When Ti6Pt7Al16 [#225] is calculated with r2SCAN, the ωp is 2.71 eV, the rms electron group velocity at EF is 3.62 ×10⁵ m/s and the ρ·λ is 28.9 ×10⁻¹⁶ Ω m². When TmFe6Ga6 [#71] is calculated with r2SCAN, the n(Tm 5d) per atom summed over filled states is 2.4, the band center ε_5d − EF of occupied Tm states is -2.87 eV, the n(Fe 3d) per atom summed over filled states is 6.8, the band center ε_3d − EF of occupied Fe states is -2.48 eV, the n(Ga 4s) per atom summed over filled states is 1.2 and the band center ε_4s − EF of occupied Ga states is -6.68 eV.